[r2SCAN on r2SCAN+rVV10 geometries] α-Al2O3 (0001) (hydroxylated, bridging OH: 15.3 nm⁻²), adsorbed product of the step O-Hf(NEtMe)3* + H2O → O-Hf(NEtMe)2(OH)* + HNEtMe (earlier: Hf(NEtMe)4 binds at O-H and loses NEtMe as HNEtMe), coverage 0.73 per nm² (remark: the product may have lower forms): adsorbate-induced vacuum level shift relative to the adsorbate-free surface = 0.49 eV
[r2SCAN on r2SCAN+rVV10 geometries] bare m-HfO2(-111) surface, intact adsorbed CF4, coverage 0.76 per nm²: adsorbate-induced vacuum level shift relative to the adsorbate-free surface = -0.26 eV
[r2SCAN on r2SCAN+rVV10 geometries] amorphous SiO2 with a surface Si-CH3 density of 4.1 nm⁻², reacted HCOOH (turned into C2H5O2 (with CH3 from the slab, on Si)), coverage 0.69 per nm² (remark: one small patch, and a learned potential made the glass; other products may be lower): adsorbate-induced vacuum level shift relative to the adsorbate-free surface = -0.12 eV
[r2SCAN on r2SCAN+rVV10 geometries] H/Si(100)-(2×1) (1 ML, one H per dimer atom), adsorbed product of the step Si-H* + Hf(OMe)4 → Si-Hf(OMe)3* + MeOH, coverage 0.85 per nm² (remark: the product may have lower forms): adsorbate-induced vacuum level shift relative to the adsorbate-free surface = -0.88 eV